Calculations on the gas-phase ion-pair formation e⁻ + YCl2(NHtBu) → YCl2⁻ + NHtBu⁺ (rearranged) + e⁻ with PBE0-D3(BJ)//ωB97X-D3(BJ) (remark: not checked against measurements) yield a thermochemical threshold energy at 0 K of 7.57 eV.

Calculations on the gas-phase dissociative ionization e⁻ + AlMe2(SMe) → AlMe2 + SMe⁺ (rearranged) + 2 e⁻ with CCSD(T)//ωB97X-D3(BJ) (remark: not checked against measurements) yield a thermochemical threshold energy at 0 K of 11.85 eV.

Calculations on the gas-phase ion-pair formation e⁻ + WCl5(NEt2) → WCl5⁻ + NEt2⁺ (rearranged) + e⁻ with PBE0-D3(BJ)//ωB97X-D3(BJ) (remark: not checked against measurements) yield a thermochemical threshold energy at 0 K of 3.95 eV.

With PBE0-D3(BJ)//ωB97X-D3(BJ), we obtain for the gas-phase dissociative ionization e⁻ + Pt(CO)3(CNMe) → Pt(CO)3⁺ + CNMe + 2 e⁻ (CNMe: methyl isocyanide) (remark: not checked against measurements) a thermochemical threshold energy at 0 K of 9.51 eV.

With ωB97M-V//ωB97X-D3(BJ), we obtain for the gas-phase dissociative electron attachment e⁻ + Zr(OMe)4(NCMe) → Zr(OMe)3(NCMe)⁻ + OCH3 (NCMe: acetonitrile) (remark: not checked against measurements) a thermochemical threshold energy at 0 K of 2.64 eV.

With ωB97M-V//ωB97X-D3(BJ), we obtain for the gas-phase dissociative ionization e⁻ + W(C2Me2)(CO)5 → W(C2Me2)(CO)4⁺ + CO + 2 e⁻ (C2Me2: 2-butyne) (remark: not checked against measurements; far from the other functionals) a thermochemical threshold energy at 0 K of 7.84 eV.

With CCSD(T)//ωB97X-D3(BJ), we obtain for the gas-phase ion-pair formation e⁻ + GeMe3(NSi2H6) → GeMe3⁺ + NSi2H6⁻ + e⁻ (remark: not checked against measurements) a thermochemical threshold energy at 0 K of 7.61 eV.

Calculations on the gas-phase ion-pair formation e⁻ + Mo(CO)(PH3) → Mo(PH3)⁻ (as loosely held pieces) + CO⁺ + e⁻ with PBE0-D3(BJ)//ωB97X-D3(BJ) (remark: not checked against measurements; a ground state's spin is unsure; the neutral has a lower form) yield a thermochemical threshold energy at 0 K of 15.17 eV.

Calculations on electron-impact dissociative ionization of gaseous Ni(OH)(hfac) to neutral Ni(OH) and a rearranged hfac⁺ cation, with 2 electrons leaving (hfac: hexafluoroacetylacetonato) with PBE0-D3(BJ)//ωB97X-D3(BJ) (remark: not checked against measurements) yield a thermochemical threshold energy at 0 K of 14.45 eV.

Calculations on the gas-phase dissociative ionization e⁻ + Mo(vtms)(CO)4 → Mo(CO)4 + SiMe3(vinyl)⁺ + 2 e⁻ (vtms: vinyltrimethylsilane) with PBE0-D3(BJ)//ωB97X-D3(BJ) (remark: not checked against measurements; a structure keeps a stray imaginary mode) yield a thermochemical threshold energy at 0 K of 10.51 eV.

With CCSD(T)//ωB97X-D3(BJ), we obtain for the gas-phase ion-pair formation e⁻ + SiF3(NMe2) → SiF3⁻ + NMe2⁺ (rearranged) + e⁻ (remark: not checked against measurements) a thermochemical threshold energy at 0 K of 7.95 eV.

With r²SCAN-D4//ωB97X-D3(BJ), we obtain for the gas-phase dissociative ionization e⁻ + MoO2H(iPr-amd) → MoO2H⁺ (rearranged) + iPr-amd + 2 e⁻ (iPr-amd: N,N'-diisopropylacetamidinato) (remark: not checked against measurements) a thermochemical threshold energy at 0 K of 12.82 eV.

With PBE0-D3(BJ)//ωB97X-D3(BJ), we obtain for the gas-phase ion-pair formation e⁻ + LaEt2(NH2) → LaEt2⁺ + NH2⁻ + e⁻ (remark: not checked against measurements) a thermochemical threshold energy at 0 K of 8.03 eV.

With CCSD(T)//ωB97X-D3(BJ), we obtain for the gas-phase dissociative ionization e⁻ + MoCpH(CO) → MoH(CO)⁺ + Cp + 2 e⁻ (remark: not checked against measurements; some of this molecule's thresholds have a large triples correction) a thermochemical threshold energy at 0 K of 11.31 eV.

Calculations on the gas-phase ion-pair formation e⁻ + LaH(tBu)2 → La(tBu)2⁺ + H⁻ + e⁻ with B2GP-PLYP-D3(BJ)//ωB97X-D3(BJ) (remark: not checked against measurements) yield a thermochemical threshold energy at 0 K of 6.80 eV.

Calculations on the gas-phase ion-pair formation e⁻ + RhCp(vtms) → RhCp⁻ + SiMe3(vinyl)⁺ + e⁻ (vtms: vinyltrimethylsilane) with PBE0-D3(BJ)//ωB97X-D3(BJ) (remark: not checked against measurements) yield a thermochemical threshold energy at 0 K of 10.57 eV.